DFT results

Task: estimate the HISS result for the C_2O≡Si• center near the SiO2/3C-SiC(001) interface (0.8 Å into the 3C-SiC from interface 1, total charge 0, reaction: Si• + H2 → Si-H + H) (remark: one path at one site in one model; may include a change elsewhere in the stack; the reactants have a lower arrangement; the same calculation in HSE06 missed its lab check).
Answer: E_IS − E(DB⁰) − E(H2, gas) 0.86 eV